DFT results

compound & theory & remark & reaction energy at infinite separation of the adsorbed species [eV] \\
\hline
decomposition of surface-bound SiHCl to surface-bound SiH and chlorine adatom on Ru(0001) & RPBE//rev-vdW-DF2 & not checked against measurements & -0.15 \\